Calculated properties

Compound; System; Method; Remark; Result
rearranged form of amorphous SiO2 with F; one impact of a neutral 15 eV Ar atom, incident along the normal, aimed at a point 0.1 Å from the highest Si atom, on a line that passes 0.89 Å from F 0.8 Å above the top and 0.10 Å from Si 0.4 Å below the top, slab at 0 K; r2SCAN molecular dynamics; "the total energy wasn't well conserved; one trajectory, not a mean; a learned potential made the glass"; "maximum O recoil energy in the slab 1.02 eV; maximum Si recoil energy in the slab 1.08 eV; maximum F recoil energy in the slab 6.76 eV"
fluorinated monoclinic HfO2(-111) surface with 18.3 F atoms per nm²; one impact of a neutral 5 eV Cl atom, incident along the normal, on a line that passes 1.14 Å from F 1.0 Å above the top and 1.30 Å from Hf 0.5 Å below the top, slab at 0 K; r2SCAN molecular dynamics; "the total energy wasn't well conserved; one trajectory, not a mean"; "maximum O recoil energy in the slab 0.20 eV; maximum Hf recoil energy in the slab 0.15 eV; maximum F recoil energy in the slab 1.13 eV"